Calculated properties

amorphous SiO2 with a surface OH density of 4.1 nm⁻², band of the umbrella of CH3 bonded to O (2 modes per cell) at the reacting site after the step O-H* + SiPh(OMe)3 → O-SiPh(OMe)2* + MeOH, A_cell = 1.5 nm² by GGA-PBEsol (remark: not checked against measurements; one small patch, and a learned potential made the glass; the product may have lower forms; rough, from few k-points) => infrared intensity (per cell, summed over both in-plane directions) 1.9 km/mol